First-principles data

| compound | space group | system | method | remark | E_surf [J/m²] | lab value |
|---|---|---|---|---|---|---|
| CrTe | Fm-3m | (001) surface, 11.4 Å film | SevenNet-l3i5 (machine-learned potential) | - | 0.29 | - |
| zincblende mercury telluride | - | (110) slab, 11.7-Å-thick slab | Stillinger-Weber (force field) | - | 0.42 | - |
| MoSi6W2 | I4/mmm | (110) slab, 9.1-Å-thick slab | DFT (r2SCAN) | doubtful: it includes the strain energy of another functional's geometry | 2.36 | - |
| InTe | Fm-3m | (110) surface, 6.7 Å film | PET-OMat-S (machine-learned potential) | - | 0.28 | - |
| niobium nitride (NbN) | I4_1md | (110) slab, 5.1-Å-thick slab | DFT (PBE) | - | 2.72 | - |
| pyrite-type CdSe2 | Pa-3 | (001) surface, 10.1 Å film | PET-OMat-S (machine-learned potential) | - | 0.17 | - |
| ReSi4V | C2/m | (100) slab, 11.5-Å-thick slab | DFT (PBEsol) | - | 2.68 | - |
| F3LiNa2 | P-3m1 | (10-10) slab, 8.2-Å-thick slab | DFT (PBE) | - | 0.64 | - |
| CoO2Pt delafossite | - | (11-20) slab, 5.6-Å-thick slab | PET-MAD-S 1.6 (machine-learned potential) | - | 2.15 | - |
| Ru2TaTi | P4/mmm | (110) slab, 4.4-Å-thick slab | DFT (PBE) | - | 2.18 | - |
| BaSi2 | P6/mmm | (11-20) surface, 12.3 Å film | DFT (PBE) | doubtful: it includes the strain energy of another functional's geometry | 0.27 | - |
| FeNi3 | Pmmn | (100) slab, 4.0-Å-thick slab | SevenNet-l3i5 (machine-learned potential) | - | 1.82 | - |
| Au3In | Pmmn | (100) surface, 4.7 Å film | PBE+D3(BJ) | doubtful: it includes the strain energy of another functional's geometry | 1.29 | - |
| gold (Au) | - | (001) slab, 12.2-Å-thick slab | RPBE | doubtful: it includes the strain energy of another functional's geometry | 0.54 | Au (Fm-3m): mean surface energy 1.37 J/m² (measurement temperature uncertain) |
| FeNi2 | I4/mmm | (110) surface, 5.3 Å film | DFT (PBE) | - | 2.28 | - |
| Cd2F6Hg | Immm | (100) slab, 7.7-Å-thick slab | PET-MAD-S 1.6 (machine-learned potential) | - | 0.63 | - |